r2SCAN+U predicts that V2SiO5 (Fddd) has a largest altermagnetic splitting between spin-up and spin-down bands of 0.16 eV, an avg. altermagnetic splitting ΔE_avg of 0.044 eV and a stabilization energy of the best altermagnetic state over the best non-altermagnetic state of 0.8 meV per magnetic atom. r2SCAN+U predicts that tetragonal Fe₂VO₅ (iron vanadium oxide) (No. 91) has a largest altermagnetic splitting between spin-up and spin-down bands of 0.46 eV, an avg. altermagnetic splitting ΔE_avg of 0.171 eV and a stabilization energy of the best altermagnetic state over the best non-altermagnetic state of 17.3 meV per magnetic atom. r2SCAN+U gives orthorhombic KCoO₂ (potassium cobalt oxide) (No. 33) a largest altermagnetic splitting between spin-up and spin-down bands of 0.19 eV, an avg. altermagnetic splitting ΔE_avg of 0.019 eV and a stabilization energy of the best altermagnetic state over the best non-altermagnetic state of 51.5 meV per magnetic atom. r2SCAN+U gives orthorhombic NiTeO₃ (No. 62) a largest altermagnetic splitting between spin-up and spin-down bands of 0.12 eV, an avg. altermagnetic splitting ΔE_avg of 0.029 eV and a stabilization energy of the best altermagnetic state over the best non-altermagnetic state of 3.0 meV per magnetic atom. r2SCAN+U predicts that tetragonal CuMgNi₂O₄ (copper magnesium nickel oxide) (No. 140) has a largest altermagnetic splitting between spin-up and spin-down bands of 0.82 eV, an avg. altermagnetic splitting ΔE_avg of 0.273 eV and a stabilization energy of the best altermagnetic state over the best non-altermagnetic state of 13.5 meV per magnetic atom. r²SCAN predicts that orthorhombic K₂CuCo₂S₄H (No. 39) has a largest altermagnetic splitting between spin-up and spin-down bands of 0.19 eV, an avg. altermagnetic splitting ΔE_avg of 0.049 eV and a stabilization energy of the best altermagnetic state over the best non-altermagnetic state of 0.9 meV per magnetic atom. r2SCAN+U gives Ni2AuF6 (P21/c) a largest altermagnetic splitting between spin-up and spin-down bands of 0.14 eV, an avg. altermagnetic splitting ΔE_avg of 0.037 eV and a stabilization energy of the best altermagnetic state over the best non-altermagnetic state of 1.9 meV per magnetic atom. r2SCAN+U+rVV10 predicts that monoclinic K₂AgCuF₆ (potassium silver copper fluoride) (No. 14) has a largest altermagnetic splitting between spin-up and spin-down bands of 0.30 eV, an avg. altermagnetic splitting ΔE_avg of 0.052 eV and a stabilization energy of the best altermagnetic state over the best non-altermagnetic state of 7.6 meV per magnetic atom.